When a 2D form of Sn<sub>3</sub>GeS<sub>4</sub>Se<sub>4</sub> is calculated with revPBE (remark: doubtful: it includes the strain energy of another functional's geometry), the alloy formation energy referenced to the corresponding SnSSe and GeSSe sheets is 13.11 meV/atom.
When a 2D form of SnGeS<sub>2</sub>Se<sub>2</sub> is calculated with PBE (remark: doubtful: the cell and its end members may not have kept one structure), the alloy formation energy referenced to the corresponding SnSSe and GeSSe sheets is 18.94 meV/atom.
When a 2D form of SnGe<sub>3</sub>S<sub>4</sub>Se<sub>4</sub> is calculated with RPBE+D3 (remark: doubtful: the cell and its end members may not have kept one structure), the alloy formation energy referenced to the corresponding SnSSe and GeSSe sheets is 15.01 meV/atom.